Computed values

Compound & Space group & Case & Functional & Remark & Result \\
\hline
B20 PtAl & P213 & Mo substituting for Al, 1 in 16 & hybrid DFT (HSE06) & doubtful: it includes the strain energy of another functional's geometry & substitutional energy 3.62 eV \\
Bi2SeO6 & Ccce & (110) surface, 10.7 Å film & hybrid DFT (HSE06) & - & E$_{vac}$ − E$_{CBM}$ 3.32 eV \\
Ta4CoSi & I422 & (100) surface, 9.2 Å film & DFT (PBEsol) & - & surface energy γ 3.33 J m⁻² \\
MgSnAt$_4$ & C2/m & - & r2SCAN+rVV10 & - & electron effective mass 0.28 m₀ \\
HgO (mercuric oxide) & C2/c & silver atom occupying a mercury lattice site (Ag$_\text{Hg}$), 1 in 18 & MS0 & - & total magnetization of the cell 0.999 μB; maximum local spin moment 0.422 μB \\
Rb$_3$As$_2$ & C2/c & - & DFT-LDA & - & average DOS within approximately ±0.4 eV of the Fermi level 0.830 states/eV per atom \\
L12 Fe$_3$Ge & - & tin atom occupying an iron lattice site (Sn$_\text{Fe}$), 16.7% Sn & LDA (VWN) & - & average DOS within approximately ±0.4 eV of the Fermi level 0.906 states/eV per atom; spin polarization P close to the Fermi level 8.83 %; total magnetization of the cell 3.877 μB; maximum local spin moment 2.514 μB \\
(001) Ta$_2$W$_3$ surface & P4/mmm & 8.0 Å film & DFT (r2SCAN) & - & theoretical band gap 0.00 eV \\
InGa4P4As & Cm & (010) surface, 5.9 Å film & hybrid DFT (HSE06) & - & ionization potential 5.73 eV \\
Nb$_3$TeCl$_7$ & - & neutral chlorine vacancy (V$_\text{Cl}$) (site 2 of 3) in a sheet, 33-atom cell & HSE12 & doubtful: differences from other cells or methods may come from unequal k-meshes, smearings or other settings & ionization potential 5.13 eV \\
(110) VCo$_8$ surface & I4/mmm & 10.4 Å film & DFT (PBEsol) & doubtful & net magnetization 1.16 μ_B/atom \\
OsOCl$_2$ & Immm & two-dimensional structure, 2 layers & BEEF-vdW & doubtful & workfunction 5.34 eV \\